crystal  system  method  remark  result
reaction Ru(chd)(CO)3* + O* → Ru(cyclo[CH2CHCHCHCHCH])(CO)3* + OH* on Ru(10-15)  chd: 1,3-cyclohexadiene  optB88-vdW//rev-vdW-DF2  this method puts whole depositions too far uphill  reaction energy at infinite separation of the adsorbed species -0.80 eV
reaction ScCpCl* → ScCl* + (Cp)* on Al/Sc-terminated Al3Sc(111)  -  r²SCAN+rVV10//rev-vdW-DF2  this method puts whole depositions too far uphill  reaction energy at infinite separation of the adsorbed species 1.09 eV
Si(100) (2×1) reconstructed surface with every dimer atom capped by one H  reaction Si-H* + Ge2H6 → Si-GeH3* + GeH4, lateral cell area: 1.18 nm²  r²SCAN+rVV10  not checked against measurements  reaction energy (from the separated reactants to the separated products, with the product in its lowest form found) -0.15 eV
the reaction SiH4* + Cl* → SiH3* + HCl* on Ni-terminated δ-Ni2Si(100) (axes b < a < c)  -  optB88-vdW//rev-vdW-DF2  not checked against measurements  reaction energy at infinite separation of the adsorbed species 0.73 eV
a-MgSiO<sub>3</sub>  reaction Si-O + HF → Si-F + H-O of one molecule with one Si-O bond, for a representative 1.62 Å bond between the Si under attack (bound to 4 O) and the leaving-group O (bound to 1 Si and 2 Mg, at 98° and 130° to the bond)  r²SCAN on r²SCAN+rVV10 geometries  the same calculation in r2SCAN+rVV10 missed its lab check on reaction energies; a learned potential made the glass; other bonds change too; the search is unsure in glasses with a metal  reaction energy relative to the gas-phase molecule and the pristine glass (negative = exothermic) -0.03 eV
borophosphosilicate glass with three B and two P to 14 Si (modelled as Si28B6P4O75)  reaction Si-O + HF → Si-F + H-O of one molecule with one Si-O bond, at one 1.61 Å bond picked for a low product, with the attacked Si bonded to 4 O, and the leaving O to 1 B and 1 Si at an angle of 130° to the bond  r²SCAN on r²SCAN+rVV10 geometries  the same calculation in r2SCAN+rVV10 missed its lab check on reaction energies; the glass is a bond-switching model  reaction energy relative to the gas-phase molecule and the pristine glass (negative = exothermic) -0.62 eV
dissociation of adsorbed CH<sub>3</sub>C(O)CC(CH<sub>3</sub>)O into adsorbed CH<sub>3</sub>CCC(CH<sub>3</sub>)O and O on the Al/Ni-terminated NiAl(110) surface  -  r²SCAN+rVV10//rev-vdW-DF2  not checked against measurements  reaction energy at infinite separation of the adsorbed species -0.39 eV
CH<sub>3</sub>C(CH<sub>2</sub>)CH<sub>2</sub>* + O* -> CH<sub>3</sub>C(CH)CH<sub>2</sub>* + OH* on Mo (321)  -  rev-vdW-DF2  not checked against measurements  reaction energy at infinite separation of the adsorbed species 0.48 eV
Ta(CH<sub>3</sub>)<sub>4</sub>Cl(ads) → Ta(CH<sub>3</sub>)<sub>3</sub>Cl(ads) + CH<sub>3</sub>(ads) on Al<sub>3</sub>Ta(110) with Al termination  -  rev-vdW-DF2  this method puts whole depositions too far uphill  reaction energy at infinite separation of the adsorbed species -0.83 eV
Co(CH<sub>2</sub>CHCH<sub>2</sub>)* + H* → Co* + CH<sub>3</sub>CHCH<sub>2</sub>* over the Al/Co-terminated CoAl (110) surface  -  rev-vdW-DF2  this method puts whole depositions too far uphill; the program warned about an electronic state  reaction energy at infinite separation of the adsorbed species 0.18 eV
a-Si<sub>3</sub>N<sub>4</sub>  reaction Si-N + HF → Si-F + H-N of one molecule with one Si-N bond, minimum over the sampled bonds of this type  PBE0-D3(BJ) on r²SCAN+rVV10 geometries  the same calculation in r2SCAN+rVV10 missed its lab check on reaction energies; a learned potential made the glass; the attacked bond doesn't fully break  reaction energy relative to the gas-phase molecule and the pristine glass (negative = exothermic) -1.94 eV
amorphous HfO2 with 6.7 OH per nm²  reaction [I]* + Hf(NMe2)4 → NMe2* + [I]Hf(NMe2)3 (Hf(NMe2)4 = tetrakis(dimethylamido)hafnium) at a full inhibitor layer of iodoethane (bound by EtI → C2H5* + I*; 1.7 per nm²), 1.19 nm² cell  ωB97M-V//r²SCAN+rVV10  not checked against measurements; one patch of a glass that a learned potential made; other bonds change too  ΔE, separated reactants → separated products -0.77 eV